Calculated properties

gas-phase dissociation C5F12 → n-C4F9 + CF3, parent molecule: perfluoropentane by r²SCAN-D4//ωB97X-D3(BJ) (remark: not checked against measurements) → bond dissociation energy at 0 K 3.52 eV